Simulation summary

GFN1-xTB (tight binding) predicts that monoclinic InGa5PAs5 [Cm] has a bulk elastic modulus of 61 GPa.